Simulation summary

| Crystal | Symmetry | System | Method | Remark | Optical absorption edge taken at α = 1 μm⁻¹ [eV] |
|---|---|---|---|---|---|
| ZnSO4 | I-4 | gap: HSE06, wavelength: 589, thickness: 500 | r2SCAN with independent particles and HSE06's gap, where absorption reaches 1 per μm | by direct transitions alone, 0.72 eV above the indirect gap | 7.41 |